Simulation summary

crystal & symmetry & case & theory & remark & result & lab value \\
\hline
In-Ga-Zn oxide (amorphous, 3:1:2 metal atomic ratio) & - & Zn atom (bonded to 4 O; 3.20 Å from the defect) at interstitial H (charge -1; as a hydroxyl; nearest metals Ga at 2.5 Å, In at 2.8 Å, Zn at 2.8 Å, Zn at 3.2 Å and Ga at 3.3 Å) & DFT (r2SCAN) & such values missed their lab check; a learned potential made the glass; it may ionize in a larger cell; metals trap two of the electrons, and in HSE06 such forms are almost never as stable as charge +1 & nuclear quadrupole coupling constant C_Q of ⁶⁷Zn 11.4 MHz; asymmetry parameter η of the electric field gradient tensor 0.47 & - \\
alpha-aluminium oxide & R-3c & $\mathrm{H_{i}}$-$\mathrm{Ca_{Al}}$ associate, charge +1, C1 symmetry, atom: the defect's H, with 1 O and 1 Ca as neighbours & DFT (r2SCAN) & - & maximum eigenvalue of the atom's 3×3 on-site Hessian block (all other atoms frozen) 34.7 eV/Å²; self-force constant along the middle principal axis with the rest of the lattice frozen 6.89 eV/Å²; on-site IFC (softest axis, other atoms fixed) 3.44 eV/Å²; harmonic ZPE(H) − ZPE(D) 95 meV & - \\
Mo(110) (clean surface) & - & reaction MoO2(acac)2 → MoO(acac)2* + O* (MoO2(acac)2 = bis(acetylacetonato)dioxomolybdenum) at a full inhibitor layer of bis(dimethylamino)dimethylsilane (bound by SiMe2(NMe2)2 → SiC6H17N2* + ½ H2; 2.0 per nm²), lateral cell area: 1.54 nm² & optB88-vdW//r2SCAN+rVV10 & not checked against measurements; from a constrained structure, not a true saddle; the inhibitors move aside, over an unknown barrier; the top may be a constrained point on the way into the layer & E$_{TS}$ relative to the separated reactants -0.01 eV; increase in TS energy caused by the inhibitor, relative to the uninhibited surface, each at its best site 5.65 eV & - \\
2H-MoS2 & P63/mmc & F on S's site & DD-RSH-CAM & this method missed its lab check & highest stable charge state 1 e & - \\
fluorinated rutile SnO$_{2}$(110) (4.7 terminal F/nm², 4.7 bridging F/nm²) after replacement of 2.3 O/nm² with 2 F each & - & removal of one surface atom as SnF4(g), lateral cell area of 1.29 nm² & rev-vdW-DF2//r2SCAN+rVV10 & not checked against measurements; a rebuilt layer, which a real surface needn't reach; an upper bound; sensitive to the slab's thickness & removal energy of the most easily removed site found, with surface species providing any ligands 1.81 eV & - \\
the reaction MoCl5(g) + 13/4 SiH3CH3(g) → MoSi2(s) + 5/4 SiCl4(g) + 13/4 H2(g) + 13/4 CH4(g) & - & - & ωB97M-V with measured sublimation enthalpies and rev-vdW-DF2's formation energy of the solid & this method missed its lab check & ΔH(298 K) of reaction -7.43 eV & - \\
In-Ga-Zn oxide (amorphous, 3:1:1 metal atomic ratio) & - & O atom (bonded to 1 In, 2 Ga and 1 Zn; 3.20 Å from the defect) at an O vacancy holding two H (charge +2; as one H on metal and a hydroxyl; the missing O was bonded to 3 In and 1 Ga; nearest metals Ga at 1.7 Å, In at 2.3 Å, In at 2.6 Å, In at 2.9 Å and In at 3.3 Å) & DFT (r2SCAN) & such values missed their lab check; a learned potential made the glass & C_Q(¹⁷O) 4.56 MHz; asymmetry parameter η of the electric field gradient tensor 0.28 & - \\
bare Cu(111) & - & bis(ethylcyclopentadienyl)ruthenium adsorbed on a full inhibitor layer of benzenethiol (bound by PhSH → C6H5S* + ½ H2; 5.4 per nm²), less one molecule per cell,, 1.48 nm² cell & transition-state theory on r2SCAN+rVV10 & not checked against measurements; with estimated vibrations & decadic logarithm of the molecular desorption rate constant in s⁻¹ at 150 °C 12.3 & - \\
the reactant complex of the gas-phase protolysis Ga(CH3)3 + CH3OH → Ga(CH3O)(CH3)2 + CH4 & - & singlet & ωB97M-V//ωB97X-D3(BJ) & not checked against measurements & H − H(separated reactants) at 298 K -51.2 kJ/mol & - \\
InP (indium(III) phosphide) & - & $\mathrm{H_{i}}$-$\mathrm{H_{i}}$ associate, charge 0, atom: P with 4 In at 2.55 to 2.58 Å, 3.0 Å from the defect & DFT (r2SCAN) & - & ground-state Bader charge of P -0.82 e; Bader charge difference Δq of P (defective minus pristine crystal) 0.00 e & - \\
Y$_{2}$CoGa$_{8}$ & P4/mmm & - & DFT (r2SCAN) & - & lattice constant a 4.204 Å; c lattice constant 11.027 Å & a = 4.226, c = 11.04 Å (Ho2CoGa8 type) \\
bare W(110) slab & - & surface W atom (bonded to H and 10 W, and to C and Ga of the adsorbate; 0.1 Å above the adsorbate-free surface's top heavy atom) beside reacted GaMe3 (split into CH3Ga (on W) and 2 × CH3 (on W)), adsorbed at a surface density of 0.88 × 10¹⁴ per cm² & RPBE ΔSCF on r2SCAN+rVV10 geometries & its lab check passed, but had no case like this; other products may be lower & E$_{B}$(W 4f7/2) (E$_{F}$ = 0, calibrated to one experimental line) 31.34 eV; W 4f7/2 binding energy shift relative to the substrate peak -0.05 eV & - \\
zircon-type hafnium orthosilicate & - & $\mathrm{V_{Si}}$ defect, charge +1, spin 3/2, about Cs symmetry, nucleus: Si with 4 O at 1.63 Å, 3.69 Å from the atom with the most spin & PBEsol on HSE06 geometries & this charge is never the stable one; a lower, rearranged state exists; the state is in doubt; the ground state is unsure; the isotropic part lacks core polarization & Si-29 contact hyperfine constant -8.60 MHz; axial component b of the ²⁹Si hyperfine tensor (A∥ = a + 2b) -1.13 MHz & - \\
Si (silicon) & - & $\mathrm{Be_{Si}}$ defect, charge -1, spin 1/2, about C3v symmetry, nucleus: Si with 4 Si at 2.36 Å, 7.6 Å from the atom with the most spin, mean of 3 alike & DD-PBE0 on HSE06 geometries & probably depends on the cell's size & net spin within the atom's Voronoi cell 0.009 electrons & - \\
melt-quenched amorphous InGaZnO$_{4}$ (quench rate 270 K/ps) & - & Ga atom (neighbours O at 1.82, 1.85 and 1.88 Å; H at 1.57 Å; nearest metal Ga at 2.98 Å; 1.57 Å from the defect) at interstitial H (charge -1; as H on metal; nearest metals Ga at 1.6 Å, Ga at 2.3 Å, In at 2.5 Å, Ga at 3.0 Å and Ga at 3.2 Å) & LAK ΔSCF on r2SCAN geometries & not checked against measurements; a learned potential made the glass; usually not the lowest form at this charge; without the cell's charged background, about 0.2 eV higher per unit of positive charge & Ga 2p core-level binding energy shift relative to the Ga average in the defect-free film -0.12 eV & - \\
OH-terminated 4H-SiC(0001) (one OH per surface Si atom) & - & Hf atom (in C8H25HfN4; bonded to 4 N, and to O of the surface) of reacted Hf(NMe2)4 (turned into C8H25HfN4 (with H from the slab, on O)), adsorbed at a surface density of 1.02 × 10¹⁴ per cm² & r2SCAN ΔSCF on r2SCAN+rVV10 geometries & its lab check passed, but had no case like this; an idealized termination; its calibration, in a metal, may not carry over; other products may be lower; less sure for a transition metal in a compound & Hf 4f7/2 binding energy (referenced to the vacuum level of the adsorbate-free surface, calibrated to one measured line) 20.83 eV & - \\